Simulation summary

An In atom (neighbours O at 2.16, 2.18, 2.21, 2.29, 2.39 and 2.60 Å; H at 1.84 Å; nearest metal In at 3.28 Å; 1.84 Å from the defect) at interstitial H (charge -1; as H on metal; nearest metals In at 1.8 Å, In at 2.1 Å, In at 2.3 Å, In at 2.8 Å and In at 3.5 Å) in a-InGaO (In:Ga = 3:1) was studied in HSE06 on r2SCAN geometries (remark: such values missed their lab check, which had only other elements; a learned potential made the glass; usually not the lowest form at this charge; the sign means little, as η is near 1), where its ¹¹⁵In quadrupolar coupling constant C_Q equals 237 MHz and its asymmetry parameter of the nuclear quadrupole interaction equals 0.90.
the aqueous cleavage of the Si-O bond of Si(OH)F2-OH by HF2⁻ with NH4⁺ (3 further explicit waters, etchant at 1 mol/L, its parts already together, associative path) was studied in ωB97M-V/SMD//B3LYP-D4 (remark: this method missed its lab check; in ωB97M-V/SMD it lies below a neighboring minimum, so is no barrier from that side), where its ΔG of TS2 vs. separated reactants (H transfer, 25 °C) equals 8.5 kJ/mol.
Within HISS, V_N near the HfO2/GaN(0001) interface (1.5 Å into the GaN from interface 1, the Ga face, (0001), of GaN against HfO2, at a site bonded to 4 Ga, Fermi level at the VBM of GaN, against N2 molecules) (remark: one site in one model; not converged with the cell's size; not checked against measurements) is found to have a formation energy of the defect with charge q = -2 of 11.92 eV and a formation energy of the defect with charge q = -3 of 16.30 eV.
the reaction Si(OH)3-SiH2F + F⁻ (Si-Si cleavage, aqueous, Si cluster model) (3 further explicit waters, etchant at 1 mol/L, associative path) was studied in ωB97M-V/SMD//B3LYP-D4 (remark: this method missed its lab check; the change with temperature is unreliable), where its Gibbs free energy barrier at 80 °C (largest rise from the reactants or any preceding minimum) equals 54.5 kJ/mol and its log10 k (Eyring, per bond, k in s⁻¹, 80 °C, 1 M etchant) equals 4.8.
a lone F adatom on an octahedrally coordinated (1T) ZrS2 monolayer was studied in r2SCAN+rVV10 (remark: this method missed its lab check on barriers; may depend on the cell and k-mesh), where its hopping diffusion barrier E_hop along the lowest-barrier direction equals 0.724 eV.
The etch step F2(g) → F (on a further Ge) + F (on a further Si), with the surface's Ge-Si parted (the first reaction of F2 near the Si-Ge back bond of (*Ge)SiF3; once the site has reacted with 2 F2) on Si0.5Ge0.5(100)(2×1) with one F per dimer atom (near the site: one Ge atom starts bonded to Si at 2.36, Ge at 2.43, Ge at 2.44, Ge at 2.45 Å, 1.22 nm² cell) was studied in RPBE//r2SCAN+rVV10 (remark: r2SCAN+rVV10 missed its lab check on barriers; another bond may react more easily; one random arrangement of the alloy; the saddle may be that of another motion), where its barrier height measured from the adsorbed state equals 0.19 eV, its ΔETS (relative to the separated reactants) equals 0.31 eV, its reverse activation barrier, Ea,rev equals 6.68 eV and its overall barrier (largest rise from any state to a later one) equals 0.31 eV.
a single Co adatom on Ta(110) with Zr in a quarter of its top layer was studied in r2SCAN+rVV10 (remark: functionals disagree on its spin; the slab's magnetism may be an artefact; the added element's arrangement is assumed), where its shortest distance to an Ta atom at the transition state of the lowest-barrier hop equals 2.36 angstrom, its zTS − z_top(clean) for the lowest-barrier hop equals 1.68 angstrom, its Bader charge in the transition state (TS) of the easiest hop equals -0.48 e and its abs(μ_spin) on the adatom (Hirshfeld, easiest-hop saddle) equals 1.88 μ_B.
Within r2SCAN ΔSCF, the Sn_Ga-C_O complex in β-Ga2O3 (charge +1, on the O site with 3 Ga at 1.84 to 1.94 Å and the Ga site with 6 O at 1.94 to 2.07 Å, atom: Ga with 3 O at 1.85 to 1.89 Å and 1 C at 1.94 Å, 1.9 Å from the defect) (remark: such values missed their lab check, which had only other elements) is found to have a gallium 2p core-electron binding energy minus its value at the same site in the defect-free lattice of -0.15 eV, a Ga 2p core-level binding energy shift relative to the average over Ga sites in the perfect crystal of -0.10 eV, an initial-state contribution to the Ga 2p core-level shift relative to the same site in the perfect crystal of 0.12 eV and a final-state contribution to the Ga 2p core-level shift relative to the same site in the perfect crystal of -0.27 eV.
Within HISS, an O vacancy near the interface of amorphous Al2O3 on ZnO(11-20) (4.2 Å into the amorphous Al2O3 from interface 1, at a site bonded to 3 Al, Fermi level at the VBM of ZnO, against O2 molecules) (remark: one site in one model; not checked against measurements) is found to have a formation energy of the defect with charge q = +1 of 2.68 eV and a formation energy of the defect with charge q = 0 of 6.90 eV.
C-doped InAlP2 (P4̅m2), 6.25% C_P, 1.4×10²¹ cm⁻³ (ordered alloy, periodic array of neutral dopants, at the undoped r2SCAN lattice) was studied in r²SCAN (remark: not checked against measurements), where its (E_VBM − EF)_SOC − (E_VBM − EF)_noSOC for the rigid-band pristine host with the same number of holes equals 0.026 eV.
An S atom (bonded to H and C, and to 2 W of the surface) of intact adsorbed BuSH on pristine tungsten (110) substrate (coverage 0.88 per nm²) was studied in r2SCAN ΔSCF on r2SCAN+rVV10 geometries (remark: its lab check passed, but had no case like this; at best metastable, as a reacted form is lower), where its binding energy of the S 2p3/2 photoemission line (zero at the Fermi level, calibrated using one measured line) equals 164.08 eV.
Within r2SCAN+rVV10//rev-vdW-DF2, the reaction SiF* → F* + Si* on Co/Si-terminated CoSi2(110) (remark: the same calculation in rev-vdW-DF2 missed its lab check) is found to have an Ea from the adsorbed reactant of 1.81 eV.
The removal of one surface atom as Pd(g) on initially bare Pd(111), after adsorbing 15.3 Cl per nm² (0.79 nm² cell) was studied in r2SCAN+rVV10 (remark: not checked against measurements; a rebuilt layer, which a real surface needn't reach; an upper bound; its electronic state is in doubt; r2SCAN+rVV10's magnetism here may be an artefact), where its energy cost of removal at the easiest site found, with any ligands abstracted from the surface equals 4.49 eV.
SiH2I2(ad) → SiHI2(ad) + H(ad) on RuSi(110) (CsCl prototype, Ru/Si-terminated) with CO precoverage 6.2 nm⁻² (0.97 nm² cell) was studied in harmonic transition-state theory on optB88-vdW//rev-vdW-DF2 (remark: the same calculation in rev-vdW-DF2 missed its lab check on clean surfaces' barriers; it may split as it lands), where its decadic logarithm of the forward rate coefficient in s⁻¹ at 200 °C equals 7.5, its decadic logarithm of the forward rate coefficient in s⁻¹ at 300 °C equals 8.4 and its decadic logarithm of the forward rate coefficient in s⁻¹ at 400 °C equals 9.1.
substitutional Zn on an Hf site near the amorphous HfO2/amorphous In3GaZn2O8 interface (2.5 Å into the amorphous HfO2 from interface 2, at a site bonded to 7 O) was studied in HSE06 (remark: one site in one model; a metastable level; this method missed its lab check), where its E(-1/-2) − EV, with EV of amorphous In3GaZn2O8 equals 1.03 eV, its thermodynamic transition level (-1/-2), energy below the conduction band minimum of amorphous In3GaZn2O8 equals 1.24 eV, its E(-1/-2) − EV, with EV of amorphous HfO2 equals 0.96 eV and its thermodynamic transition level (-1/-2), energy below the conduction band minimum of amorphous HfO2 equals 4.59 eV.
Within transition-state theory on RPBE//r2SCAN+rVV10, the reaction NH3(g) → NH2* + H* (dissociative adsorption; NH2 goes to the Ge atom and H to the Sn atom) at the two atoms of one dimer (bare Ge and bare Sn) on 2×1 reconstruction of the clean Ge(001) surface (2.56 nm² cell) (remark: r2SCAN+rVV10 missed its lab check on barriers) is found to have a decadic logarithm of the rate per available site in 1/s, from the gas phase over the barrier, at 1 Torr and 300 °C of -7.2, a decadic logarithm of the rate per available site in 1/s, from the gas phase over the barrier, at 1 Torr and 400 °C of -5.8, a decadic logarithm of the rate per available site in 1/s, from the gas phase over the barrier, at 1 Torr and 500 °C of -4.7, a log10 k (s⁻¹) for barrier crossing from the adsorbed state, 300 °C of -1.7, a log10 k (s⁻¹) for barrier crossing from the adsorbed state, 400 °C of 0.5 and a log10 k (s⁻¹) for barrier crossing from the adsorbed state, 500 °C of 2.0.
Within rev-vdW-DF2, an ordered monolayer of the alkyne C14H26 (R-C≡CH → RCC* + ½ H2, R = dodecyl) on adsorbate-free RuAl(110) (3.19 molecules per nm², 2 per cell) (remark: this kind of calculation missed its lab check; r2SCAN+rVV10's magnetism here may be an artefact; such tilts were far too large) is found to have a mean chain tilt from the substrate normal of 56 degrees.
A surface Hf atom (bonded to 6 O, and to Co of the adsorbate; 1.1 Å below the adsorbate-free surface's top heavy atom) beside intact adsorbed CoCp(CO)2 on bare (-111) surface of monoclinic HfO2 (coverage 0.76 per nm²) was studied in r2SCAN ΔSCF on r2SCAN+rVV10 geometries (remark: its lab check passed, but had no case like this; less sure for a transition metal in a compound), where its initial-state Hf 4f7/2 chemical shift referenced to the substrate signal equals 0.09 eV.
Within r2SCAN+rVV10, an orthorhombic (Pca2_1) Hf0.5Zr0.5O2(001) ferroelectric capacitor with O-terminated IrO2(100) electrodes at zero bias (8 cation planes thick, ordered alloy, rutile IrO2 strained to fit the film, abrupt single-domain model, polarization counted from cubic fluorite, with 1/2 O removed and 1/2 F added for each outermost cation at its top interface, polarized away from the top interface) (remark: the same calculation in HSE06 missed its lab check) is found to have an n-type SBH (polarization away from the interface) of 2.85 eV, an n-type Schottky barrier with polarisation pointing towards the interface of 1.60 eV, a hole Schottky barrier height with polarization pointing away from the interface of 1.74 eV and a p-type Schottky barrier with polarisation pointing towards the interface of 2.99 eV.
Within HSE06 on r2SCAN geometries, a Zn atom (neighbours O at 1.89, 2.04, 2.07, 2.11 and 2.37 Å; nearest metal Zn at 2.93 Å; 2.5 Å from the defect) at interstitial H (charge +1; as a hydroxyl; nearest metals In at 2.5 Å, Zn at 2.5 Å, Zn at 2.5 Å, Ga at 2.8 Å and Zn at 3.1 Å) in amorphous InGaZnO4 (a-InGaZnO4) (remark: such values missed their lab check; a learned potential made the glass) is found to have a ⁶⁷Zn quadrupole coupling C_Q (eQV_zz/h) of -18.2 MHz and an asymmetry parameter of the nuclear quadrupole interaction of 0.15.
the gas-phase ligand-exchange reaction Co(acac)2 + SiH2Cl2 → Co(acac)Cl + SiH2ClOC(CH3)(CHC(CH3)(O)) (acac: acetylacetonate) was studied in transition-state theory with Eckart tunneling on ωB97M-V//ωB97X-D3(BJ) (remark: not checked against measurements), where its log10 P_rxn (per collision, T = 100 °C, high-pressure limit) equals -9.4, its log10 P_rxn (per collision, T = 200 °C, high-pressure limit) equals -8.7, its log10 P_rxn (per collision, T = 300 °C, high-pressure limit) equals -8.2 and its log10 P_rxn (per collision, T = 400 °C, high-pressure limit) equals -7.9.
the elementary step Rh(hfac)(CO)2* → Rh(hfac)(CO)* + CO* on Al-precovered Rh(211) (5.6 Al/nm²) (1.78 nm² cell, hfac: hexafluoroacetylacetonate) was studied in r2SCAN+rVV10//rev-vdW-DF2 (remark: the same calculation in rev-vdW-DF2 missed its lab check on clean surfaces' barriers; it may split as it lands; the slab's lower magnetic state isn't used), where its Ea from the adsorbed reactant equals 0.23 eV.
Within RPBE ΔSCF on r2SCAN+rVV10 geometries, a surface Ru atom (bonded to 9 Ru, and to Cl of the adsorbate; 1.2 Å below the adsorbate-free surface's top heavy atom) beside intact adsorbed GeCl4 on (0001) face of ruthenium with 25% of its hcp hollows filled by oxygen in a 2×2 superstructure (coverage 0.99 per nm²) (remark: its lab check passed, but had no case like this; at best metastable, as a reacted form is lower) is found to have a binding energy of the Ru 3d5/2 photoemission line (zero at the Fermi level, calibrated using one measured line) of 279.63 eV and a ΔBE(Ru 3d5/2) vs. the substrate peak of -0.37 eV.
Within PBE0-D3(BJ) on r2SCAN+rVV10 geometries, the reaction Si-O + HBr → Si-Br + H-O of one molecule with one Si-O bond in non-crystalline Hf2Si2O5N2 (at one 1.59 Å bond picked as typical, with the attacked Si bonded to 4 O, and the leaving O to 1 Si and 1 Hf at an angle of 129° to the bond) (remark: the same calculation in r2SCAN+rVV10 missed its lab check on reaction energies; a learned potential made the glass; other bonds change too; the search is unsure in glasses with a metal; the molecule splits at another bond first; the attacked bond doesn't fully break) is found to have an energy of the product minus that of the free molecule plus the empty glass of 0.58 eV.
the gas-phase ligand-exchange reaction Ir(hfac)(CO)2 + Al(CH3)3 → Ir(CH3)(CO)2 + Al(hfac)(CH3)2 (hfac: hexafluoroacetylacetonate) was studied in ωB97X-D3(BJ), where its length of the reacting Ir–O bond in the first reactant equals 2.05 angstrom, its BO_Mayer(Ir–O) of the reacting bond in reactant 1 equals 0.88, its Hirshfeld charge of Ir in the first reactant equals 0.10 e, its length of the aluminum–carbon bond that reacts in the second reactant equals 1.96 angstrom, its Mayer bond order of the second reactant's reacting aluminum–carbon bond equals 1.05 and its Al Hirshfeld charge (reactant 2) equals 0.59 e.
ZnO with 2.08% of anion sites occupied by S, in the layered hexagonal form held flat (stress-free, Zn48O47S cell) was studied in LDA (remark: the same calculation in HSE06 missed its lab check), where its calculated E_gap (counting any defect levels) equals 0.88 eV.
Within PBEsol ΔSCF on r2SCAN+rVV10 geometries, a C atom (in C2H6In; bonded to 3 H and In; one of 2 alike) of the adsorbed product of the step O-H* + InMe3 → O-InMe2* + CH4 on Ge(100)-(2×1) with every dimer capped by one OH and one H, the OH groups aligned on one side of the row (coverage 0.78 per nm²) (remark: its lab check passed, but had no case like this; the product may have lower forms) is found to have a C 1s core-level binding energy (CLBE, from the surface's pre-adsorption vacuum level, aligned to one measured peak) of 288.49 eV.
Within optB88-vdW//rev-vdW-DF2, the reaction SiN(CH3)2* + H* → HN(CH3)2* + Si* on Si/Ti-terminated Ti5Si3(0001) (remark: the same calculation in rev-vdW-DF2 missed its lab check; the program warned about an electronic state; the saddle is only one stage's, and another may be higher; a much lower path may exist; DFT didn't follow the whole path) is found to have an activation energy Ea (reference: reactants adsorbed separately) of 2.41 eV.
the gas-phase ligand exchange PtH2(MeCp)(CH3) + SiH4 → PtH3(MeCp) + SiH3CH3 was studied in CCSD(T)//ωB97X-D3(BJ) (remark: not checked against measurements), where its ΔrH(298 K) equals -59.7 kJ/mol.
An O atom (bonded to 2 Zr at 2.11 to 2.24 Å and 2 Hf at 2.15 to 2.17 Å; 2.5 Å from the defect's centre; 5.2 Å into the orthorhombic Hf0.5Zr0.5O2 from the interface) at an O vacancy (charge -2; 4.5 Å into the orthorhombic Hf0.5Zr0.5O2 from the interface) in a stack of interface model of orthorhombic Hf0.5Zr0.5O2(100) on a-SiO2 was studied in HSE06 ΔSCF (remark: atoms' shifts narrowly missed their lab check; one small model of the interface; the alloy is an ordered stand-in), where its ΔEB(O 1s) relative to the mean defect-free o-Hf0.5Zr0.5O2 line equals 0.14 eV.
The ligand transfer F* + Hhfac → hfac* + HF, which hands hfac to the added Al atom (originally bonded to 5 F) on α-AlF3(01-12) with an added AlF3 monomer (1.92 nm² cell) was studied in ωB97M-V//r2SCAN+rVV10 (remark: not checked against measurements; the product has a lower form), where its energy of reaction between the separated reactants and the separated products equals 0.51 eV and its desorption energy of the volatile product equals 0.33 eV.
Within PBE0-D3(BJ)//ωB97X-D3(BJ), the reaction CrO2Cl2 + (CH3)3CNH2 → CrO2((CH3)3CNH)Cl + HCl in the gas phase (remark: the same calculation in ωB97M-V missed its lab check on transition metals' reaction enthalpies) is found to have a ΔrH(298 K) of -12.2 kJ/mol.